First-principles data

Calculations on surface decomposition of CH3C(CH2)NCCH3* to CH3CNC(CH2)CH2* + H* on the Al termination of θ-CuAl2(001) with rev-vdW-DF2 (remark: not checked against measurements) yield a reaction energy (each species adsorbed separately) of 0.21 eV.

With rev-vdW-DF2, we obtain for CHCHCHC* dissociation to CHCHCC* + H* on the IrAl(110) surface exposing both Al and Ir (remark: this method missed its lab check) an activation barrier from the adsorbed reactant of 1.24 eV.